compound; functional; remark; hole barrier [eV]
interface between Sb3Ti and a-HfSiO4; r2SCAN with HSE06 band edges; "a learned potential made the glass; doubtful"; 4.17
interface between TaZr and a-Al2O3; r2SCAN with HSE06 band edges; "a learned potential made the glass; doubtful"; 4.67
monolayer BiOCl on Mo(111); r2SCAN+rVV10 with HSE06 band edges; "the sheet didn't stay whole; this method failed a lab check: a barrier's change between two contacts, against spectra"; 4.12
interface between MgPt and a-HfO2; r2SCAN with HSE06 band edges; "a learned potential made the glass; doubtful"; 4.08
interface between CoNb and a-SiO2; r2SCAN with HSE06 band edges; "a learned potential made the glass; doubtful"; 5.37
interface between a-Ge0.5Nb0.5O1.37N0.59 and 4H-SiC; r2SCAN with hybrid band edges; a learned potential made the glass; 0.950
interface between Ba3Pt and a-SiO2; r2SCAN with HSE06 band edges; "a learned potential made the glass; doubtful"; 6.54
amorphous Al0.7B0.3O0.6N0.6 on GaN; r2SCAN with hybrid band edges; a learned potential made the glass; -0.180
OsTi on amorphous SiO2; r2SCAN with HSE06 band edges; "a learned potential made the glass; doubtful"; 5.39
interface between MoNi and a-HfO2; r2SCAN with HSE06 band edges; "a learned potential made the glass; doubtful"; 3.81
tetragonal Ta4N5(100) contact to monoclinic BiSe2(10-1); r2SCAN+rVV10 with HSE06 band edges; this method failed a lab check: a barrier's change between two metals on one substrate; 0.145
interface between Ta3Pt and a-ZrO2; r2SCAN with HSE06 band edges; "a learned potential made the glass; doubtful"; 4.00